First-principles data

Cs4ScMg3Mn4Bi8 [P42/mmc] was studied in DFT (r2SCAN), where its largest atomic moment equals 4.36 μB, its magnetisation equals 0.28 T, its size of the spin polarisation at Fermi level equals 100 % and its lead of parallel spins over the best other order equals 44 meV per magnetic atom.

tetragonal GaCu2BS4 [I-42m, tetragonal] was studied in r2SCAN+rVV10, where its bulk modulus equals 106 GPa.

orthorhombic WTaCaC [Cmcm, orthorhombic] was studied in DFT (r2SCAN), where its density equals 8.78 g/cm³, its energy above competing phases equals 76 meV/atom, its cohesive energy equals 6.68 eV/atom and its states at Fermi level equals 0.38 per eV per atom.

Within DFT (r2SCAN), the (021) surface of TlAgBiF6 [Cmmm] is found to have a surface energy of 0.21 J/m².